[DFT (PBE)] orthorhombic BiTaO4 (No. 36), +1.5% [100] uniaxial strain, lateral dimensions fixed: mean distance to the nearest neighbour = 2.041 Å, shortest distance from O to its first shell of neighbours = 1.896 Å, longest distance from O to its first shell of neighbours = 2.417 Å